Simulation summary

Calculations on Ti-site Ge in amorphous Ti42C17N41 (average over sites) with PBEsol on r2SCAN geometries (remark: not checked against measurements; a learned potential made the glass; some hops end in hardly any well; some hops differ from the host atom's; sites were chosen for an easy hop of the host's atom) yield a vacancy-hop activation energy relative to Ti self-diffusion (migration barrier difference minus binding energy) of -1.11 eV. With RPBE on r2SCAN geometries, we obtain for Ti-site Mg in amorphous Ti42Si8N50 (average over sites) (remark: not checked against measurements; a learned potential made the glass; some hops don't start from their lowest state; other atoms move most in some hops; some hops differ from the host atom's; only 2 sites gave a value; sites were chosen for an easy hop of the host's atom) a vacancy-hop activation energy relative to Ti self-diffusion (migration barrier difference minus binding energy) of -0.52 eV. Calculations on Ti-site Ag in amorphous Ti47N33O20 (average over sites) with DFT (r2SCAN) (remark: not checked against measurements; a learned potential made the glass; some hops don't start from their lowest state; some hops differ from the host atom's; only 2 sites gave a value; sites were chosen for an easy hop of the host's atom) yield a vacancy-hop activation energy relative to Ti self-diffusion (migration barrier difference minus binding energy) of -0.36 eV.